{"compound": "orthorhombic TiNb2WAl12", "space_group": "Cmm2, no. 35", "method": "optB88-vdW", "D(E) averaged from about 0.4 eV below to about 0.4 eV above EF [states/eV per atom]": 0.208}
{"compound": "In2SeS", "space_group": "Pmn21", "system": "sheet, 2 layers", "method": "rVV10", "energy of cleavage [J/m²]": 0.32}
{"compound": "(1 0 0) orthorhombic CaVO3 surface", "space_group": "Pnma, no. 62", "system": "film 5.3 angstroms in thickness", "method": "DFT-PBEsol", "D(E) averaged from about 0.4 eV below to about 0.4 eV above EF [states/eV per atom]": 0.374}
{"compound": "rhombohedral Ce2SeF4", "space_group": "R-3m, no. 166", "method": "DFT-HSE06", "remark": "doubtful: it includes the strain energy of another functional's geometry", "E_form [eV atom⁻¹]": -3.72}
{"compound": "triclinic Cd5Zn2STe6", "space_group": "P1, no. 1", "system": "neutral sulfur interstitial (S_{i}), 28 atoms per supercell", "method": "SG4", "calculated maximum gap around the Fermi energy [eV]": 0.514, "calculated electronic gap between occupied and empty levels [eV]": 0.514}
{"compound": "Mg2Sc3Pd4", "space_group": "P-3m1", "system": "(10-10) surface, 7.9 Å film", "method": "BEEF-vdW", "calculated energy gap [eV]": 0.00}
{"compound": "D019 yttrium trialuminide", "space_group": "P63/mmc, no. 194", "system": "gallium at the aluminum position (Ga_{Al}), on 1 of 18 sublattice sites", "method": "LAK", "remark": "doubtful: it includes the strain energy of another functional's geometry", "energy of substitution [eV]": -0.12}
{"compound": "D022 NbPd3", "system": "indium at the niobium position (In_{Nb}), on 1 of 9 sublattice sites", "method": "DFT-PBEsol", "D(E) averaged from about 0.4 eV below to about 0.4 eV above EF [states/eV per atom]": 0.493}
{"compound": "(1 0 0) monoclinic Pt2Pd2Ni5 surface", "space_group": "C2/m, no. 12", "system": "film 20.8 angstroms in thickness", "method": "DFT-PBEsol", "D(E) averaged from about 0.2 eV below to about 0.2 eV above EF [states/eV per atom]": 1.602, "spin polarization around the Fermi energy [%]": -64.47, "maximum atom-resolved spin moment [μ_B]": 0.865}
{"compound": "Zr2PS2", "space_group": "R-3m", "method": "r2SCAN+SOC", "D(E) averaged from about 0.4 eV below to about 0.4 eV above EF [states/eV per atom]": 0.334}
{"compound": "monoclinic Sc5GeSeS4", "space_group": "C2/m, no. 12", "method": "DFT-r2SCAN", "E_form [eV atom⁻¹]": -1.97}
{"compound": "bridgmanite (MgSiO3)", "space_group": "Pnma", "system": "Cu substituting for Mg, 1 in 8", "method": "HISS", "calculated electronic gap between occupied and empty levels [eV]": 4.507, "net μ_spin per cell [μ_B]": 1, "maximum atom-resolved spin moment [μ_B]": 0.809}